Calculated properties

r²SCAN-L predicts that the neutral Va(In) defect in HgIn2S4 [I41/amd, No. 141] (28-site supercell) has a total spin magnetic moment of the cell of 3 Bohr magnetons and a largest local spin magnetic moment μ_spin of 0.313 Bohr magnetons.
r²SCAN+SOC gives Mg substituting for Pd in MoSi2-type Ti2Pd [I4/mmm] (1 in 9) a D(E) averaged from about 0.4 eV below to about 0.4 eV above EF of 0.724 states/eV per atom.
DFT (LDA) predicts that RbBa2TaO5 [Immm] (remark: doubtful) has an electron band mass of 1.14 m0.
DFT (PBEsol) predicts that the Bi(Ta) defect in Sr2TaRuO6 [Fm-3m, No. 225] (sublattice concentration 1/4) (remark: doubtful: the cell isn't fully relaxed) has an energy of substitution of 8.86 eV.
r²SCAN+SOC predicts that the (110) surface of Y2ZnIn [Fm-3m, No. 225] (5.1 Å thick) has a D(E) averaged from about 0.2 eV below to about 0.2 eV above EF of 0.955 states/eV per atom.
hybrid DFT (HSE06) gives the Pd(Ni) defect in WCo2Ni [P4/mmm, No. 123] (sublattice concentration 1/8) (remark: doubtful: the average over energy may be far from the value at the Fermi level itself, and can even change the other way) a D(E) averaged from about 0.4 eV below to about 0.4 eV above EF of 0.440 states/eV per atom.
BLYP gives Sc2In2GaN5 [C2/m, No. 12] (remark: doubtful: it includes the strain energy of another functional's geometry) an E_f of -0.66 eV/atom.
DFT (r2SCAN) predicts that the (100) surface of Zr4Ag3 [I4/mmm] (8.4 Å film) has an avg. NN distance rNN of 2.933 Å, a film thickness t from the outermost nuclear positions of 7.081 Å and a shortest interatomic distance of 2.858 Å.
hybrid DFT (HSE06) gives the neutral Si(i) defect in Y8Si3PTe4 [R-3m, No. 166] (vs. pure elements, 32 atoms/cell) (remark: doubtful: it includes the strain energy of another functional's geometry) a defect formation enthalpy ΔHf of 2.48 eV.
hybrid DFT (HSE06) predicts that LaTa2Ir2 [I4/mmm] has a D(E) averaged from about 0.4 eV below to about 0.4 eV above EF of 0.507 states/eV per atom, a Hill shear modulus of 61.59 GPa, an E_Hill of 164.2 GPa, an elastic stiffness coefficient c11 of 276.1 GPa, an elastic stiffness coefficient c12 of 130.7 GPa and an elastic stiffness coefficient c13 of 117.8 GPa.
hybrid DFT (HSE06) gives the Tl(In) defect (site 2 of 3) in Ag3CuIn4Te8 [P-4, No. 81] (sublattice concentration 1/8) a computed largest gap near EF of 0.724 eV and a computed gap between the highest occupied and lowest unoccupied levels of 0.724 eV.
hybrid DFT (HSE06) gives the (010) surface of Sr2IrAuIn4 [Amm2] (11.2 Å film) a workfunction of 3.50 eV.
hybrid DFT (HSE06) gives PuOsB4 [Cmmm] (remark: not the ground state) a magnetic moment per atom of 0.84 μB per atom.
hybrid DFT (HSE06) predicts that the O(Cl) defect (1-fold site) in PtTeCl2 [P21/m, No. 11] (sublattice concentration 1/16) has a computed largest gap near EF of 1.089 eV, a computed gap between the highest occupied and lowest unoccupied levels of 0.742 eV, a total spin magnetic moment of the cell of 1 Bohr magnetons and a largest local spin magnetic moment μ_spin of 0.299 Bohr magnetons.
DFT (r2SCAN) predicts that a neutral In-on-Au antisite in AuInSn [F-43m] (24-atom cell) has an average nearest-neighbor outward relaxation at the defect site of 0.099 Å and a maximum displacement of a host atom from its unrelaxed position of 0.109 Å.
DFT (r2SCAN) gives the Hf(Nb) defect in Mg2ScNbO6 [R3, No. 146] (sublattice concentration 1/4) a unit cell dimension a of 5.214 Å, a unit cell dimension c of 14.10 Å, an avg. dopant–NN distance (6 neighbors) of 2.086 Å and a relative change in volume per atom of 0.857 %.
DFT (PBEsol) predicts that the (100) surface of SnGe7C2 [I-4m2] (7.4 Å film) (remark: doubtful: a label or description may not fit the structure that was computed) has a D(E) averaged from about 0.2 eV below to about 0.2 eV above EF of 0.254 states/eV per atom.
mBEEF gives a (110) slab of Pd2AgSb (with a thickness of about 9 Å, orientation given in the ordered crystal's own axes) a workfunction of 4.68 eV.
DFT (PBEsol) predicts that the neutral Va(F) defect in PbCo2F6 [P-31m, No. 162] (27-site supercell) has a total spin magnetic moment of the cell of 17 Bohr magnetons and a largest local spin magnetic moment μ_spin of 2.555 Bohr magnetons.
DFT (PBEsol) predicts that the C(P) defect (site 1 of 5) in InGa7P5As3 [Pm, No. 6] (sublattice concentration 1/10) has a computed largest gap near EF of 0.608 eV and a computed gap between the highest occupied and lowest unoccupied levels of 0.000 eV.
rev-vdW-DF2 predicts that Hf2Te3Se [Pm] has an E_f of -0.94 eV/atom.
DFT (r2SCAN) predicts that the (100) surface of Ir3Rh [I4/mmm, No. 139] (3.8 Å thick) has an avg. NN distance rNN of 2.565 Å, a film thickness t from the outermost nuclear positions of 2.407 Å and a shortest interatomic distance of 2.549 Å.
DFT (PBEsol) gives the (10-10) surface of Au5Ag [P-62m, No. 189] (4.3 Å thick) a D(E) averaged from about 0.2 eV below to about 0.2 eV above EF of 0.254 states/eV per atom.
DFT (PBEsol) gives BaLaMg5Si3 [Imm2, No. 44] an E_f of -0.33 eV/atom.